Simulation summary

DFT (LDA) run on TaWSe2Te2 [P3m1], S substituting for Te (next to 3 Ta), 1 in 8 (remark: doubtful) finished: density of states within about 0.4 eV of the Fermi level = 0.362 states/eV per atom
BLYP run on ordered Hf₀.₅Ti₀.₅N [P4/mmm, no. 123] finished: density of states within about 0.4 eV of the Fermi level = 0.400 states/eV per atom
LAK run on ZnAg₁₁Sb₄ [Fmm2, no. 42] finished: density of states within about 0.4 eV of the Fermi level = 0.271 states/eV per atom
MS2 run on NbWS₄ [P-6m2, no. 187], neutral Nb vacancy defect (Vac_Nb), periodic cell with 24 atoms finished: density of states within about 0.4 eV of the Fermi level = 0.264 states/eV per atom
WC run on ordered W₀.₁₂₅Mo₀.₈₇₅N [Pmm2, no. 25], P at the N position (P_N) (site 3 of 4), 12.5% P-doped finished: density of states within about 0.4 eV of the Fermi level = 0.441 states/eV per atom
DFT-PBE run on TaPt3SSe7 [P3m1] finished: density of states within about 0.4 eV of the Fermi level = 0.319 states/eV per atom
DFT-PBEsol run on C14 SrMg2 [P63/mmc] finished: density of states within about 0.4 eV of the Fermi level = 0.725 states/eV per atom
DFT-PBEsol run on RhIr₃O₈ [Cmmm, no. 65], neutral antisite Rh on the Ir sublattice (Rh_Ir) (site 2 of 2), periodic cell with 24 atoms finished: density of states within about 0.4 eV of the Fermi level = 0.473 states/eV per atom
DFT (LDA) run on Sc₂ZrAs₂Se₂ [Pmmm, no. 47] finished: density of states within about 0.4 eV of the Fermi level = 0.359 states/eV per atom
DFT-r2SCAN run on TaWO₄ [Pmmm, no. 47] finished: density of states within about 0.4 eV of the Fermi level = 0.389 states/eV per atom
DFT-r2SCAN run on Co4GeSi3 [Pm] finished: density of states within about 0.4 eV of the Fermi level = 0.305 states/eV per atom, spin polarisation near the Fermi level = -9.64 %, largest spin moment on one atom = 0.568 μB
AM05 run on TiTa₂Co₉ [Cmmm, no. 65] finished: density of states within about 0.4 eV of the Fermi level = 1.173 states/eV per atom
GFN1-xTB (tight binding) run on Ge₃Si₂C [P3m1, no. 156] finished: density of states within about 0.4 eV of the Fermi level = 0.113 states/eV per atom
DFT-PBEsol run on Ti₈N₅ [P-4m2, no. 115], neutral N vacancy defect (Vac_N) (site 3 of 4), periodic cell with 26 atoms finished: density of states within about 0.4 eV of the Fermi level = 0.619 states/eV per atom
DFT-PBE run on HfTiCO [R3m, no. 160], Sn at the Ti position (Sn_Ti), substitution level 1/7 finished: density of states within about 0.4 eV of the Fermi level = 0.326 states/eV per atom
optB88-vdW run on ordered PtS₀.₅Se₁.₅ [P3m1, no. 156], Sb at the Se position (Sb_Se) (site 1 of 6), substitution level 1/18 (remark: doubtful: the average over energy may be far from the value at the Fermi level itself, and can even change the other way) finished: density of states within about 0.4 eV of the Fermi level = 0.223 states/eV per atom
DFT (LDA) run on Si₂CGe [R3m, no. 160] finished: density of states within about 0.4 eV of the Fermi level = 0.159 states/eV per atom
PBE+D3(BJ) run on NbW₂MoSe₈ [Pmm2, no. 25], P at the Se position (P_Se) (site 1 of 4), substitution level 1/16 (remark: doubtful) finished: density of states within about 0.4 eV of the Fermi level = 0.378 states/eV per atom
DFT-PBEsol run on TiTa₃Mo₄ [Cmm2, no. 35], Hf at the Mo position (Hf_Mo) (site 4 of 4), 6.25% Hf-doped finished: density of states within about 0.4 eV of the Fermi level = 0.919 states/eV per atom
DFT (LDA) run on 1T-PtSe₂, As at the Se position (As_Se), 1-in-18 doping, with +1.6% equibiaxial strain parallel to (0001) finished: density of states within about 0.4 eV of the Fermi level = 0.255 states/eV per atom
DFT-r2SCAN run on ordered HfTa₁.₅Nb₀.₅N₃ [P-6m2, no. 187] finished: density of states within about 0.4 eV of the Fermi level = 0.262 states/eV per atom
DFT-PBE run on Mo₃CrN₄ [P-3m1, no. 164], neutral N self-interstitial (Nᵢ), periodic cell with 32 atoms (remark: doubtful) finished: density of states within about 0.4 eV of the Fermi level = 0.428 states/eV per atom, net spin moment of the cell = 0.082 μB, largest spin moment on one atom = 1.686 μB, spin polarisation near the Fermi level = 1.88 %
DFT-PBEsol run on AuZnPt₄ [Pm, no. 6] finished: density of states within about 0.4 eV of the Fermi level = 0.723 states/eV per atom
BLYP run on Heusler TiAlRu₂ (remark: doubtful) finished: density of states within about 0.4 eV of the Fermi level = 0.723 states/eV per atom
r2SCAN+rVV10 run on cubic TiC finished: density of states within about 0.4 eV of the Fermi level = 0.135 states/eV per atom
DFT-PBE run on PbGe₇ [Pmm2, no. 25], neutral Li interstitial (Liᵢ), periodic cell with 32 atoms finished: density of states within about 0.4 eV of the Fermi level = 0.145 states/eV per atom
DFT-r2SCAN run on ordered W₀.₅Mo₀.₅Ge₀.₅Si₁.₅ [Amm2, no. 38], neutral antisite W on the Mo sublattice (W_Mo), periodic cell with 36 atoms finished: density of states within about 0.4 eV of the Fermi level = 0.119 states/eV per atom
DFT (LDA) run on LaB₄C₂ [Amm2, no. 38], Hf at the La position (Hf_La), substitution level 1/4 finished: density of states within about 0.4 eV of the Fermi level = 0.187 states/eV per atom
DFT-PBE run on AlB2-type HfB₂ [P6/mmm, no. 191] finished: density of states within about 0.4 eV of the Fermi level = 0.090 states/eV per atom
r2SCAN+rVV10 run on FeI2 [P-3m1] finished: density of states within about 0.4 eV of the Fermi level = 0.745 states/eV per atom, largest spin moment on one atom = 3.496 μB [experiment: ordered moment 3.7 μB (CdI2 type, for Fe)]
DFT (LDA) run on 9R Li [R-3m, no. 166], neutral vacancy (Vac_Li) (site 1 of 2), periodic cell with 48 atoms finished: density of states within about 0.4 eV of the Fermi level = 0.474 states/eV per atom
DFT-PBE run on Au finished: density of states within about 0.4 eV of the Fermi level = 0.312 states/eV per atom, shear modulus (Hill average) = 18.61 GPa, Young's modulus (Hill average) = 53.46 GPa, elastic constant C11 = 155.1 GPa, elastic constant C12 = 133.1 GPa, elastic constant C44 = 26.45 GPa [experiment: shear modulus 28.2 GPa (polycrystal), Young's modulus 82.7 GPa (fcc), C11 186 GPa (single crystal, 298 K, adiabatic), C12 163.8 GPa (single crystal), C44 42 GPa (cubic, single crystal, 296.5 K)]